DFT results

Zr₂NbN [P6₃/mmc]; PET-OMAD-S (machine-learned potential); formation energy per atom -0.89 eV per atom
Na₂HgSnS₄ [I-4]; DFT-PBEsol; volume 26.6 Å³ per atom
Mg₂Zn₂S₃Te [Amm2], uniaxial strain ε = -3.6% along [010]; DFT (LDA); energy relative to the unstrained structure 6.349 meV atom⁻¹; uniaxial stress σ (positive in tension) -2.536 GPa
α-PbO; r2SCAN+rVV10; unit-cell edge length a 3.991 angstrom; ρ_calc 9.327 g/cc; ⟨d_NN⟩ 2.322 angstrom; minimum first-shell distance around O 2.322 angstrom; d_max from O to its first coordination shell 2.322 angstrom; vs measured: a = 3.976, c = 5.025 Å (tetragonal), density = 9.355 g/cm³ (tetragonal)
MgYScHfO6 [R3], -1.2% biaxial strain in the (0001) plane; DFT (LDA); volume 11.5 Å³ per atom
Al₄N₃As [Pmm2]; HSEsol; minimum optical phonon frequency ω_min at the Γ point (imaginary modes negative) 129.7 cm^-1
Zn₂SO [Pm]; PBEsol+D3; formation energy per atom -1.24 eV per atom
AgGaSiSe₄ [I-4]; DFT-PBEsol; volume 23.8 Å³ per atom
Al₄Pt₂GaGe [P-6m2]; DFT-PBEsol; formation energy per atom -0.36 eV per atom
zinc-blende BeO; WC; formation energy per atom -2.79 eV per atom; vs measured: BeO (bromellite, P63mc): formation enthalpy = -145.7 kcal/mol, or -3.159 eV/atom
C54 TiGe2 [Fddd], +1% biaxial strain in the (001) plane; DFT (LDA); minimum optical phonon frequency ω_min at the Γ point (imaginary modes negative) 87.62 cm^-1
W₂RhAg [I4/mmm]; DFT-PBEsol (remark: without LO-TO splitting); highest optical phonon frequency at Γ 229 cm^-1
GeSnS2Te2 [P3m1]; DFT (LDA); volume 24.3 Å³ per atom
arsenopyrite-type FeAsTe, uniaxial strain ε = -2% along [010]; DFT-PBEsol; energy relative to the unstrained structure 6.740 meV atom⁻¹; uniaxial stress σ (positive in tension) -6.298 GPa
LiHg₂BSe₄ [I-4], -1.5% isotropic strain within the (001) plane; DFT-HSE06; calculated minimum direct band gap 1.721 eV; energy relative to the unstrained structure 2.463 meV atom⁻¹; average in-plane stress (σ_xx + σ_yy)/2 (tensile > 0) -1.168 GPa
Sr₂N₂Cl [C2/c]; DFT-HSE06; elastic Debye temperature θ_D 317.7 K